Within HSE06@PBE, an atomically thin sheet of molybdenum trioxide-II (2-layer) is found to have a VBM depth below vacuum of 9.58 eV. Experiment gives MoO3 (Pnma) an ionisation energy of 9.5 eV. A sheet of MoReS4 [Pmma] (2 layers) was studied in optB88-vdW, where its energy of cleavage equals 0.51 J/m2. Within GGA-PBE, an iron dopant on a ruthenium site (Fe_Ru) in Al2Ru [I4/mmm] (biaxial ε_∥ = -0.5% on (001), doping level 1/9) (remark: doubtful) is found to have a total magnetization of the cell of 0.296 μB and a maximum site-projected spin moment of 0.463 μB. Within TPSS, SiC (silicon carbide) [P21] is found to have a density of states N(E) averaged over approximately E_F ± 0.4 eV of 0.162 states/eV per atom. Within GGA-PBEsol, a neutral Zn vacancy (site 1 of 4) in Mg3Zn4O7 [R3m] (42-atom cell) is found to have a total magnetization of the cell of 1.982 μB and a maximum site-projected spin moment of 0.333 μB. Within PET-MAD-S 1.6 (machine-learned potential), Pb2CGe [R3m] is found to have a Hill shear modulus of 22.82 GPa, an E_VRH of 59.99 GPa, an elastic constant C11 of 83.79 GPa, an elastic constant C12 of 36.87 GPa, an elastic constant C13 of 36.84 GPa and an elastic constant C33 of 96.25 GPa. An atomically thin sheet of BiInBr6 was studied in PET-OMAD-S (machine-learned potential) (remark: doubtful: the cell and its end members may not have kept one structure), where its alloy formation energy referenced to the corresponding BiBr3 and InBr3 sheets equals 3.859 meV atom⁻¹. A neutral Si vacancy (site 3 of 4) in Si8CGe7 [P1] (32-atom cell, from the pure elements) was studied in optB88-vdW (remark: doubtful: it includes the strain energy of another functional's geometry), where its energy of formation equals 2.16 eV. A neutral cadmium interstitial (Cd_i) in CdAl2Se4 (cadmium aluminum selenide) [Fd-3m] (28-atom supercell, referenced to the pure elements) was studied in MACE-MPA-0 (machine-learned potential), where its energy of formation equals 1.77 eV. Within WC, WSSe [R3m] is found to have an electron effective mass of 0.53 m_0. Within PBE+D3(BJ), Ga2AlIn3P4As2 [Cm] is found to have a harmonic mean of the directional hole effective masses of 0.141 m_0. The (100) facet of ordered Ga0.4Al0.6P0.6As0.4 [Imm2] (thickness t = 5.9 Å) was studied in GGA-PBE, where its theoretical band-gap energy equals 0.46 eV.